Computed values

When an O atom (bonded to 4 In; 2.82 Å from the defect) at an O vacancy holding one H (charge +1; as H on metal; the missing O was bonded to 3 In; nearest metals In at 2.2 Å, In at 2.2 Å, In at 3.0 Å, Zn at 3.2 Å and In at 3.7 Å) in low-density non-crystalline InGaZnO₄ (mass density 4.75 g/cm³) is calculated with DFT (r2SCAN) (remark: not checked against measurements; a learned potential made the glass; without the cell's charged background, about 0.2 eV higher per unit of positive charge; with the core hole its sign may differ), the O 1s XPS binding energy shift (initial-state approximation) referenced to the mean of all O sites in the defect-free film is 0.41 eV and the initial-state oxygen 1s core-electron binding energy minus that of the same atom without the defect is 0.29 eV.
We ran RPBE//rev-vdW-DF2 on the reaction Al(CH3)2(Cp)* → Al(CH3)2* + (Cp)* on Al/Co-terminated CoAl(110) (remark: a lower path, on which other bonds change too, may exist; further bonds break past the saddle) and found that its apparent activation energy relative to the gas-phase reactant is 0.31 eV.
We ran ωB97X-D3(BJ) on the gas-phase ligand exchange InF3 + BH3 → InHF2 + BH2F and found that its R_In–F (reacting bond in reactant 1) is 1.92 Å, its Mayer bond order of the reacting In-F bond in the first reactant is 0.91, its In Hirshfeld charge (first reactant) is 0.99 e, its length of the reacting B–H bond in the second reactant is 1.20 Å, its Mayer bond order of the second reactant's reacting boron–hydrogen bond is 0.98 and its charge on the boron centre in the second reactant by Hirshfeld partitioning is 0.18 e.
When AlCl₃F adsorbed on RhAl(110) exposing both Al and Rh atoms is calculated with rev-vdW-DF2 (remark: this method missed its lab check; some starts fell apart, so it may be short-lived), the formation energy relative to Al(s), HCl(g), HF(g) and H₂(g) is -6.26 eV.
We ran HSE06 on r2SCAN geometries on P-doped 4H-SiC (P6₃mc, 1.56% of C sites substituted, 7.6×10²⁰ cm⁻³) (dopants: neutral and periodic, site: hexagonal, neighbors: 4 Si, lattice: undoped r2SCAN, site symmetry: 3m, SOC: off) (remark: this method missed its lab check; another form is close in energy, and other methods may prefer it) and found that its theoretical shift in bandgap energy from the undoped to the doped crystal (host-like band edges) is -0.097 eV.
We ran HSE06 on r2SCAN+rVV10 geometries on tetragonal (P42/nmc) HfO2 with Al on 6.25% of the cation sites, compensating vacancies on 1.56% of the O sites and uncompensated vacancies on 1.56% of the O sites (stress-free, one quasi-random Hf30Al2O62 cell) (remark: not checked against measurements; the tetragonal cell is distorted, and is tetragonal only on average) and found that its E_HOMO − E_HOMO(polar Pca2_1 phase), anion-aligned is 0.25 eV and its conduction-band offset relative to the polar Pca21 phase (anion-aligned) is 0.39 eV.
When an extra Cl atom in amorphous Ti42Si8N50 (in one cell, at the highest saddle of the easiest endless path, with nearby atoms Ti 2.24, Ti 2.37, Si 2.44, Ti 2.47, N 2.57 Å away) is calculated with DFT (r2SCAN) (remark: a learned potential made the glass; no mode is imaginary here, as the unstable one also moves the host), the lowest of the three local vibrational mode (LVM) frequencies of Cl in the frozen host is 79 cm^-1, the Cl vibrational frequency (host atoms fixed, middle of three modes) is 297 cm^-1 and the highest of the three local vibrational mode (LVM) frequencies of Cl in the frozen host is 416 cm^-1.
When the gas-phase dissociative electron attachment e⁻ + TeI2 → TeI + I⁻ is calculated with B2GP-PLYP-D3(BJ)//ωB97X-D3(BJ) (remark: not checked against measurements), the Eth (thermochemical, 0 K) is -1.39 eV.
When gas-phase negative ion formation via e⁻ + CClI₂ → CI₂⁻ + Cl is calculated with B2GP-PLYP-D3(BJ)//ωB97X-D3(BJ) (remark: not checked against measurements), the Eth (thermochemical, 0 K) is 0.91 eV.
When an O atom (in C8H19MoN2O; bonded to H and Mo; accepting an H bond from O) of the adsorbed product of the step O-Mo(NtBu)2(NMe2)* + H2O → O-Mo(NtBu)2(OH)* + HNMe2 (earlier: Mo(NtBu)2(NMe2)2 binds at O-H and loses NMe2 as HNMe2) on α-cristobalite SiO2(101) with 4.9 single silanols per nm² (coverage 0.61 per nm²) is calculated with PBEsol ΔSCF on r2SCAN+rVV10 geometries (remark: not checked against measurements; the product may have lower forms), the EB(O 1s) − EB(O 1s of O bonded to 2 H in gas-phase H₂O) is -2.14 eV.
We ran ωB97M-V//ωB97X-D3(BJ) on gaseous TaCl3Br2 (name: dibromotrichlorotantalum) and found that its Br 4p character of the vertically ionized orbital is 70 %, its Cl 3p character of the vertically ionized orbital is 30 % and its rms radius of the orbital vacated by ionization without geometry relaxation is 2.1 Å.
When XeF₂ adsorbed on the bare (110) facet of Mo (coverage 0.89 per nm², reacted: split into Xe (on Mo) and 2 × F (on Mo), 2 Xe-F bonds opened) is calculated with vdW-DF2, the shortest interfacial F-Mo bond, adsorbate F to substrate Mo is 2.18 Å.